First-principles data

[r2SCAN+D3(BJ)+SOC] Sc2ZrIr9 (#123): density of states within about 0.4 eV of the Fermi level = 0.858 states/eV per atom
[DFT-PBEsol] Co2FeAl (#225), zinc dopant on a cobalt site (Zn(Co)), 1 in 16: density of states within about 0.4 eV of the Fermi level = 0.502 states/eV per atom, spin polarisation near the Fermi level = -16.56 %, largest spin moment on one atom = 2.741 μB
[DFT (LDA)] Ti2ZnSn (#123), antimony dopant on a tin site (Sb(Sn)), 1 in 8: density of states within about 0.4 eV of the Fermi level = 0.814 states/eV per atom
[r2SCAN+SOC] ZrIrIn5 (#123), yttrium dopant on a zirconium site (Y(Zr)), 1 in 4: density of states within about 0.4 eV of the Fermi level = 0.378 states/eV per atom
[DFT-r2SCAN] ThIrSi3 (I4mm), neutral H interstitial, under -2% of biaxial strain in the (001) plane (on the ordered crystal's own axes), 25-atom cell: density of states within about 0.4 eV of the Fermi level = 0.340 states/eV per atom
[DFT-HSE06] TiCu2Ga (#225), zinc dopant on a copper site (Zn(Cu)), 1 in 16: density of states within about 0.4 eV of the Fermi level = 0.329 states/eV per atom
[r2SCAN+D4] BaLa5S8 (I-4): density of states within about 0.4 eV of the Fermi level = 0.611 states/eV per atom
[DFT-r2SCAN] IrNiSi4 (#166), antimony dopant on a silicon site (Sb(Si)) (4-fold site), 1 in 16: density of states within about 0.4 eV of the Fermi level = 0.233 states/eV per atom
[DFT-r2SCAN] Pd5Si (#63), neutral vacancy on the palladium sublattice (V(Pd)) (next to 2 Si), 36-atom cell: density of states within about 0.4 eV of the Fermi level = 0.661 states/eV per atom
[optB88-vdW] TiIr2Ga (#123), tin dopant on a gallium site (Sn(Ga)), 1 in 8: density of states within about 0.4 eV of the Fermi level = 0.630 states/eV per atom
[DFT-PBEsol] BaGa3Si (#107), neutral vacancy on the gallium sublattice (V(Ga)) (5-fold site), 45-atom cell: density of states within about 0.4 eV of the Fermi level = 0.286 states/eV per atom
[DFT-PBEsol] Ba2AgIn2 (#12), magnesium dopant on an indium site (Mg(In)) (3-fold site), 1 in 12: density of states within about 0.4 eV of the Fermi level = 0.620 states/eV per atom
[r2SCAN+rVV10] RhMn2NiSe8 (C2/m) (remark: not the ground state): density of states within about 0.4 eV of the Fermi level = 0.363 states/eV per atom, spin polarisation near the Fermi level = 17.14 %, shear modulus (Hill average) = 20.46 GPa, Young's modulus (Hill average) = 53.79 GPa, largest spin moment on one atom = 3.320 μB, energy of mixing from RhNi3Se8 and RhMn3Se8 in the P-3m1 structure = 16.91 meV/atom
[SOGGA11] SnTe3 (#123), indium dopant on a tin site (In(Sn)), 1 in 8: density of states within about 0.4 eV of the Fermi level = 0.518 states/eV per atom
[r2SCAN+SOC] Sc4Bi4Te3Se (I4mm): density of states within about 0.4 eV of the Fermi level = 0.309 states/eV per atom
[DFT-r2SCAN] CrCo7 (#225): density of states within about 0.4 eV of the Fermi level = 0.906 states/eV per atom, spin polarisation near the Fermi level = -8.08 %, largest spin moment on one atom = 2.309 μB
[DFT-PBEsol] Co2N (#60), neutral antisite cobalt on the nitrogen sublattice (Co(N)), 24-atom cell: density of states within about 0.4 eV of the Fermi level = 1.057 states/eV per atom, spin polarisation near the Fermi level = -24.41 %, net spin moment of the cell = 7.567 μB, largest spin moment on one atom = 1.587 μB
[v2-sregTM] SrCaCuGe2Si (#69), neutral vacancy on the strontium sublattice (V(Sr)), 24-atom cell: density of states within about 0.4 eV of the Fermi level = 0.323 states/eV per atom
[DFT-PBEsol] RhCo3 (#221): density of states within about 0.4 eV of the Fermi level = 1.375 states/eV per atom, spin polarisation near the Fermi level = -32.63 %, largest spin moment on one atom = 1.690 μB
[DFT-PBEsol] HfRhNiZn (#119), zirconium dopant on a hafnium site (Zr(Hf)), 1 in 8: density of states within about 0.4 eV of the Fermi level = 0.387 states/eV per atom
[DFT-r2SCAN] TaW5Mo6 (#71): density of states within about 0.4 eV of the Fermi level = 0.451 states/eV per atom
[HISS] RuNi5 (#59): density of states within about 0.4 eV of the Fermi level = 0.234 states/eV per atom, spin polarisation near the Fermi level = -31.60 %, largest spin moment on one atom = 2.009 μB
[HSEsol] L12 Ni3Sn (#221), lutetium dopant on a tin site (Lu(Sn)), 1 in 8: density of states within about 0.4 eV of the Fermi level = 0.466 states/eV per atom
[DFT-PBEsol] IrIn2 (Fm-3m), neutral In interstitial, 24-atom cell: density of states within about 0.4 eV of the Fermi level = 0.410 states/eV per atom
[optB88-vdW] Ni3InSnSe2 (#166), neutral selenium interstitial (Se(i)), 28-atom cell: density of states within about 0.4 eV of the Fermi level = 0.471 states/eV per atom
[SOGGA] Ru3PtNi2 (#51): density of states within about 0.4 eV of the Fermi level = 1.477 states/eV per atom
[BEEF-vdW] Zr2MoGe2 (P4/mbm), Hf substituting for Zr, 1 in 12: density of states within about 0.4 eV of the Fermi level = 0.393 states/eV per atom
[vdW-DF3-opt1] Mg2TiRh4In (#123), neutral vacancy on the indium sublattice (V(In)), 32-atom cell: density of states within about 0.4 eV of the Fermi level = 0.413 states/eV per atom
[DFT-r2SCAN] Fe6B2Si (Immm): density of states within about 0.4 eV of the Fermi level = 0.589 states/eV per atom, spin polarisation near the Fermi level = -36.39 %, largest spin moment on one atom = 2.580 μB
[DFT-r2SCAN] LaMn12 (I4/mmm), Mo substituting for Mn (14-fold site), 8.33% Mo (remark: doubtful): density of states within about 0.4 eV of the Fermi level = 0.869 states/eV per atom, spin polarisation near the Fermi level = 2.61 %, net spin moment of the cell = 9.238 μB, largest spin moment on one atom = 3.551 μB
[DFT-HSE06] RhCu2Al4 (#65), neutral antisite copper on the rhodium sublattice (Cu(Rh)), 42-atom cell: density of states within about 0.4 eV of the Fermi level = 0.182 states/eV per atom
[MS-PBEl] Sr4YSe5 (#87): density of states within about 0.4 eV of the Fermi level = 0.265 states/eV per atom